Calculated properties

With AM05, we obtain for VC in Cmcm (on the lattice of VB) a density of states within about 0.2 eV of the Fermi level of 0.759 states/eV per atom and a mean Fermi velocity of 3.698 10⁵ m/s.